## tetragonal ZrAlMoN3 in I4mm
MACE-MPA-0 (machine-learned potential) results
formation energy: -1.0 eV/atom

## NiAl2S4 in C2/m
r²SCAN results
elastic Debye temperature: 459.8 K

## orthorhombic RaSr2PdO5 in Immm
PET-MAD-S 1.6 (machine-learned potential) results
lowest optical phonon at the zone centre (negative if imaginary): -238.9 cm⁻¹

## NbMoN2 in P-3m1
optB86b-vdW results
density of states within about 0.2 eV of the Fermi level: 0.412 states/eV per atom
mean Fermi velocity: 5.871 10⁵ m/s

## hexagonal Ru9Rh in P-6m2
GGA-PBEsol results
calculated band gap: 0.0 eV

## tetragonal YTiPt6 in P4/mmm
GGA-PBEsol results
remark: without LO-TO splitting
highest zone-center phonon frequency: 242 cm-1

## NiAs-type BaO, at 12 GPa
GLLB-SC results
remark: doubtful
hole mass (harmonic mean over directions): 0.939 m_e

## monoclinic Na2Li2IrO4 in C2/m
optB88-vdW results
largest spin moment on one atom: 0.486 μB

## tetragonal CoNiPt6 in I4/mmm
MACE-MPA-0 (machine-learned potential) results
bulk modulus: 253 GPa

## monoclinic Hf5TiRh8In2 in P2/m, -2.4% biaxial strain in the (100) plane
HISS results
density of states within about 0.4 eV of the Fermi level: 0.426 states/eV per atom

## hexagonal Mn4AgC2As in P-6m2
BEEF-vdW results
calculated band gap: 0.0 eV

## Mo3RuIrPt in Amm2, at 12 GPa
r²SCAN results
lattice constant a: 8.848 Å
lattice constant b: 2.726 Å
lattice constant c: 14.27 Å
density: 14.98 g/cm³
mean distance to the nearest neighbour: 2.697 Å
shortest distance from Pt to its first shell of neighbours: 2.718 Å

## BaRu3Ni2 in P6/mmm
HSE results
density of states within about 0.2 eV of the Fermi level: 0.745 states/eV per atom

## monoclinic PdGeS2Te in C2/m
HSE results
calculated band gap: 1.7 eV

## tetragonal Co4Al3Si in P4/mmm, at 5 GPa
PBEsol+DMFT results
calculated band gap: 0.0 eV

## rhombohedral SrPbF6 in R-3, on the lattice of SrSnF6
GAM results
mean electron effective mass: 1.04 m_e